First-principles data

Task: estimate the GW (G0W0@HSE06) result for Sb replacing Ca in CaMnF6 in Fm-3m (1 in 4).
Answer: computed largest energy gap near the Fermi level 7.465 eV and computed highest occupied to lowest unoccupied eigenvalue gap 7.465 eV

Q: What does HSE06 hybrid DFT give for 4H-GeC in P63mc?
A: The cell length a is 3.221 Å, the length of lattice vector c is 10.55 Å, the theoretical density is 5.930 g/cm^3, the mean NN distance is 1.973 Å and the average distance between Ge and its 4 nearest neighbours is 1.974 Å.

Q: What does r2SCAN meta-GGA give for a neutral missing Pd atom in Pd4Zn2SnGe in P4/mmm (32-atom cell)?
A: The near-Fermi-level density of states (DOS, window half-width ≈ 0.4 eV) is 0.366 states/eV per atom.

Task: estimate the PET-OMat-S (machine-learned potential) result for Ba4La4Sb3As in Amm2.
Answer: E_f -0.88 eV atom⁻¹

Task: estimate the HSE06 hybrid DFT result for Ta9Re2Si16 in P1 (far pair) (remark: doubtful: it includes the strain energy of another functional's geometry).
Answer: pair association energy (negative favors association) -0.370 eV

Task: estimate the rMS-RPBEl result for Bi replacing Ge in D03 Fe3Ge (1 in 8).
Answer: near-Fermi-level density of states (DOS, window half-width ≈ 0.4 eV) 0.810 states/eV per atom, spin polarisation of the electronic states near the Fermi level -25.63 %, net spin magnetisation per cell 48.06 μ_B and largest on-site spin moment 2.554 μ_B

Task: estimate the r2SCAN meta-GGA result for a neutral As vacancy (site 1 of 2) in Ca8As5S in I-4 (28-atom cell).
Answer: near-Fermi-level density of states (DOS, window half-width ≈ 0.4 eV) 0.101 states/eV per atom

Q: What does MS-B86bl give for the (110) NbVRu2 surface in P4/mmm (6.2 Å film)?
A: The WF is 4.52 eV.

Q: What does DFT (PBEsol) give for the (100) surface of NaBaAgSnSe4 in I-4 (11.1 Å film)?
A: The surface energy γ is 0.26 J m⁻².

Q: What does r2SCAN meta-GGA give for AuSnSb in P3m1?
A: The near-Fermi-level density of states (DOS, window half-width ≈ 0.4 eV) is 0.449 states/eV per atom.

Q: What does r2SCAN+SOC give for Mg replacing Al in MoSi2-type Au2Al in I4/mmm (1 in 9) (remark: doubtful: it includes the strain energy of another functional's geometry)?
A: The substitution energy is -0.52 eV.

Task: estimate the TM result for Li2MgZrSe4 in P2/m.
Answer: harmonic average of the effective mass of holes over crystal directions 0.435 mₑ

Q: What does DFT (PBEsol) give for the (001) surface of Co2Pt3Ni4 in C2/m (11.1 Å film)?
A: The total magnetic moment per atom is 0.86 μB per atom.

Task: estimate the MS2 result for Cu2Pd4AuSn in Amm2 (remark: doubtful: it includes the strain energy of another functional's geometry).
Answer: Cu6AuSn–Pd6AuSn mixing energy (P-6m2 endmembers as reference) -82.56 meV per atom

Q: What does r2SCAN+D3(BJ) give for Nb replacing Bi (site 1 of 3) in nevskite (BiSe) in P-3m1 (1 in 18)?
A: The substitution energy is -0.08 eV.

Q: What does DFT (PBEsol) give for RuCo4Al5 in Cmmm?
A: The E_f is -0.63 eV atom⁻¹.

Task: estimate the WC result for the (110) LaPtAs surface in I41md (5.9 Å film).
Answer: computed energy band gap 0.31 eV

Q: What does r2SCAN meta-GGA give for a neutral missing S atom (next to 2 Ti and 1 Zr) in a sheet of Zr2TiS6 (27-atom cell)?
A: The net spin magnetisation per cell is 2 μ_B and the largest on-site spin moment is 0.601 μ_B.

Task: estimate the DFT (PBEsol) result for the (001) Ti6MoCo5 surface in Immm (6.3 Å film).
Answer: largest on-site spin moment 0.000 μ_B

Q: What does DFT-LDA give for Rb2LiMnH6 in P-3m1 (remark: doubtful: the gap is so narrow that the bands may be crossed or inverted)?
A: The computed energy band gap is 0.04 eV.

Q: What does HSE06 hybrid DFT give for CaLa2Ag2Al7 in R3m (remark: doubtful: it includes the strain energy of another functional's geometry)?
A: The E_f is -0.46 eV atom⁻¹.

Task: estimate the DFT (PBEsol) result for the (100) MgGa2GeN4 surface in I-42m (9.2 Å film).
Answer: ionization potential (IP) 5.96 eV

Task: estimate the optPBE-vdW result for the (11-20) surface of RuTlF6 in R-3m (3.8 Å film).
Answer: ionization potential (IP) 7.75 eV

Task: estimate the optB86b-vdW result for the (10-10) InTeS2 surface in R-3m (5.4 Å film) (remark: doubtful).
Answer: near-Fermi-level density of states (DOS, window half-width ≈ 0.2 eV) 0.458 states/eV per atom

Q: What does DFT (PBEsol) give for Cd replacing Pd in Y2CoPdC in P4/mmm (1 in 6)?
A: The substitution energy is 0.75 eV.

Q: What does SOGGA give for La2Zn7Ag in Amm2?
A: The cell volume per atom is 19.0 Å³/atom.

Q: What does r2SCAN meta-GGA give for a neutral missing Tl atom (site 2 of 3) in Tl2CN2 in P-1 (30-atom cell)?
A: The mean radial displacement of the defect's first coordination shell (positive outward) is 0.262 Å and the greatest distance moved by any host atom is 0.418 Å.

Q: What does SevenNet-l3i5 (machine-learned potential) give for neutral Zr on the Si site (site 2 of 3) in Zr2PtNi3Si4 in P-4m2 (40-atom cell, from the pure elements)?
A: The formation energy E_f is 1.53 eV.

Task: estimate the PET-OMat-S (machine-learned potential) result for Mn replacing Mo (site 1 of 2) in ordered NbW0.25Mo0.75 in P4/mmm (1 in 12).
Answer: substitution energy 0.15 eV

Task: estimate the HSEsol result for a sheet of HfZr2S6 in P-31m (2 layers).
Answer: computed lowest direct band-gap energy E_dir 2.325 eV

Task: estimate the DFT (PBEsol) result for Ba4AsBr5 in Immm.
Answer: Debye temperature derived from elastic moduli 158.1 K

Task: estimate the HSE06 hybrid DFT result for the (001) Pt2Ni5 surface in C2/m (11.3 Å film) (remark: doubtful).
Answer: WF 4.13 eV